DFT results

We ran LAK on r2SCAN geometries on an In atom (neighbours O at 2.14, 2.14, 2.15, 2.18 and 2.24 Å; nearest metal Zn at 3.08 Å; 2.29 Å from the defect) at an O vacancy (charge +1; the missing O was bonded to 2 In, 1 Ga and 1 Zn; nearest metals Ga at 1.9 Å, Zn at 2.0 Å, In at 2.2 Å, In at 2.3 Å and In at 3.7 Å) in amorphous InGaZnO₄ generated with a cooling rate of 270 K/ps (remark: not checked against measurements; a learned potential made the glass; it may ionize in a larger cell; the isotropic part lacks core polarization; this form is never the stable one in HSE06) and found that its isotropic ¹¹⁵In hyperfine coupling is 670 MHz, its principal ¹¹⁵In hyperfine value (smallest in size) is 657 MHz, its principal ¹¹⁵In hyperfine value (middle in size) is 659 MHz and its principal ¹¹⁵In hyperfine value (largest in size) is 694 MHz.
We ran r2SCAN with HSE06 band edges on Re at the Zr position in monoclinic ZrO₂ [#14] (dopant-favourable growth limit, (Δμ_Re, Δμ_Zr) = (0, -6.31) eV with respect to the elements) (remark: not checked against measurements) and found that its formation energy with Fermi level at valence band top (charge +3) is -5.14 eV, its formation energy with Fermi level at valence band top (charge +2) is -3.65 eV, its formation energy with Fermi level at valence band top (charge +1) is -1.64 eV, its formation energy with Fermi level at valence band top (charge 0) is 1.40 eV, its formation energy with Fermi level at valence band top (charge -1) is 5.89 eV and its formation energy with Fermi level in mid gap is 0.96 eV.
We ran r2SCAN on r2SCAN+rVV10 geometries on a C atom (in C4F5; bonded to 2 F and C, and to O of the surface) of reacted hexafluorobutadiene (split into C4F5 (on Hf and O) and F (on Hf)) on clean m-HfO₂(1̄11) (areal coverage of 0.76 per square nanometer) (remark: other products may be lower) and found that its Bader charge of C (ground state) is 1.91 e, its Bader charge of C (with the core hole, counting its charge) is 0.74 e and its adsorbate's gain of Bader electrons with the core hole (which overstates the charge transfer) is 0.74.
We ran ωB97X-D3(BJ) on gaseous SnHEt⁻ (doublet, anion of: ethylhydridotin) and found that its Sn-H distance (center to ligand) is 1.805 Å, its Sn-C distance (center to ligand) is 2.240 Å and its C-Sn-H angle is 92 degrees.